Computed values

Within ωB97M-V//r2SCAN+rVV10, the reaction O-H* + Hf(NMe2)4 → O-Hf(NMe2)3* + HNMe2 (Hf(NMe2)4 = tetrakis(dimethylamido)hafnium) at a full inhibitor layer of (dimethylamino)dimethyl(3,3,3-trifluoropropyl)silane (bound by SiMe2(C2H4CF3)(NMe2) + H* → SiC5H10F3* + C2H7N; 1.7 per nm²) on amorphous HfO2 with 6.7 OH/nm² (A = 1.19 nm² per cell) (remark: not checked against measurements; a surface atom is drawn up, over an unknown barrier; one patch of a glass that a learned potential made) is found to have an energy change of reaction from isolated reactants to adsorbed products of -0.91 eV and an E(separated products) − E(separated reactants) of -0.33 eV.
Within transition-state theory on r2SCAN+rVV10, the reaction Mn(iPr-amd)2 → Mn(iPr-amd)* + iPr-amd* (Mn(iPr-amd)2 = bis(N,N'-diisopropylacetamidinato)manganese) on bare TiN(100) slab (10 Pa gas pressure, 1.78 nm² cell) (remark: this method missed its lab check on sticking probabilities; from a constrained structure, not a true saddle; with estimated vibrations) is found to have an Arrhenius activation energy at 250 °C, relative to the adsorbed state of 1.15 eV, a log10(A / s⁻¹) for the reaction from the adsorbed state at 250 °C of 14.9, a lg(k/s⁻¹) for the reaction starting from the adsorbed state, 250 °C of 3.9, a log10 of the rate constant of the reverse reaction in s⁻¹ at 250 °C of 2.4 and a log10(forward TOF / s⁻¹) at 250 °C, without the back reaction of 3.7.